DFT results

* amorphous In-Ga mixed oxide with a molar In-to-Ga ratio of 3:1, In atom (neighbours O at 2.10, 2.13, 2.21, 2.24, 2.26 and 2.28 Å; nearest metal In at 3.12 Å), defect-free, quenched sample 5: LAK ΔSCF on r²SCAN geometries (remark: not checked against measurements; a learned potential made the glass) ΔEB(In 3d) with respect to the pristine-film In average 0.07 eV
* a-InGaZnO (In:Ga:Zn = 1:2:1), In atom (neighbours O at 2.09, 2.10, 2.12, 2.17, 2.21 and 2.22 Å; nearest metal Zn at 3.10 Å), defect-free, quenched sample 5: HSE06 ΔSCF on r²SCAN geometries (remark: not checked against measurements; a learned potential made the glass) ΔEB(In 3d) with respect to the pristine-film In average -0.41 eV
* amorphous In-Ga-Zn oxide (In:Ga:Zn = 3:2:1), In atom (neighbours O at 2.06, 2.13, 2.25 and 2.54 Å; H at 1.71 Å; nearest metal Zn at 3.05 Å; 1.71 Å from the defect) at an O vacancy with one H 2.8 Å away (charge -1; as H on metal; the missing O was bonded to 4 In; the metals nearest to the vacant site are In at 1.7 Å, In at 2.0 Å, In at 2.2 Å, In at 2.4 Å and Ga at 3.4 Å): r²SCAN ΔSCF (remark: not checked against measurements; a learned potential made the glass; it may ionize in a larger cell; metals trap two of the electrons, and in HSE06 such forms are almost never as stable as charge +1; without the cell's charged background, about 0.2 eV higher per unit of positive charge) ΔEB(In 3d) with respect to the pristine-film In average -0.16 eV
* amorphous In-Zn oxide (In:Zn = 5:1), In atom (neighbours O at 2.14, 2.15, 2.19, 2.20, 2.25 and 2.32 Å; nearest metal In at 3.27 Å; 2.37 Å from the defect) at interstitial H (charge +1; as a hydroxyl; nearest metals Zn at 2.3 Å, In at 2.4 Å, In at 2.4 Å, In at 2.6 Å and In at 3.7 Å): r²SCAN ΔSCF (remark: not checked against measurements; a learned potential made the glass; without the cell's charged background, about 0.2 eV higher per unit of positive charge) ΔEB(In 3d) with respect to the pristine-film In average 0.09 eV